1. Cd5ZnP2As2 (Cmmm): PBEsol atomic volume 23.1 Å³/atom
2. Mg<sub>2</sub>BrCl<sub>3</sub> (C2/m), atomically thin sheet, 1L nanosheet: PBE+D3(BJ) average nearest-neighbour interatomic distance 2.537 angstrom, distance between the outermost atomic planes 3.198 angstrom, unit-cell parameter a 7.343 angstrom
3. MnP-type NiSi (Pnma), (001) surface, 11.0 Å film: PBEsol surface energy γ 2.14 J/m2
4. Pb<sub>3</sub>STe<sub>2</sub> (I4/mmm), (100)-oriented surface, 11.1 Å thick: r2SCAN valence band maximum below the vacuum level 4.53 eV